Simulation summary

PW91 run on MnCdCl4, 2D slab finished: ionization potential = 6.76 eV
WC run on Sb2SeTe2, sheet, -1.5% uniaxial strain along a shortest lattice vector (remark: doubtful) finished: ionization potential = 4.82 eV
LDA run on InBiSTe2, sheet (remark: doubtful) finished: ionization potential = 6.20 eV
LDA run on Al3Se2S, 2D slab finished: ionization potential = 6.06 eV
TPSS run on SiPH6F, 2D slab (remark: doubtful) finished: ionization potential = 7.12 eV
HSE run on BiSb3Te6, sheet, +1% biaxial strain in its plane finished: ionization potential = 5.36 eV
r²SCAN run on SnGeS2, 2D slab, cell parameters taken from SnGeSe2 (remark: doubtful) finished: ionization potential = 5.61 eV
GGA-PBEsol run on BiSbTe3, 2D slab finished: ionization potential = 5.24 eV
GGA-PBE run on Hf3Se5S, 2D slab finished: ionization potential = 5.67 eV
GGA-PBEsol run on SnCl2, 2D slab finished: ionization potential = 6.60 eV
rSCAN run on SnTiTeSSe2, 2D slab, strained +2% along both in-plane axes finished: ionization potential = 5.92 eV
PBEsol+SOC run on SnSSe, sheet, +2.4% uniaxial strain along a shortest lattice vector (remark: doubtful) finished: ionization potential = 6.35 eV
HSE03 run on ZrSSe, 2D slab finished: ionization potential = 6.39 eV
TPSS run on Sn2GeSe6, 2D slab finished: ionization potential = 5.96 eV
BLYP run on PbPTe3, 2D slab finished: ionization potential = 5.03 eV
HSE06@PBE run on MoWTe4, 2D slab finished: ionization potential = 4.88 eV